Ru(0001)-p(2×2)-O (θ = 1/4, hcp sites), surface Ru atom (bonded to 9 Ru, and to Cl of the adsorbate; 1.2 Å below the adsorbate-free surface's top heavy atom; one of 2 alike) beside intact adsorbed ZrCl4, surface concentration Γ = 0.99 nm⁻² by PBEsol ΔSCF on r2SCAN+rVV10 geometries (remark: its lab check passed, but had no case like this) → BE(Ru 3d5/2) relative to the Fermi edge with single-line experimental calibration 279.74 eV, ΔBE(Ru 3d5/2) vs. the substrate peak -0.25 eV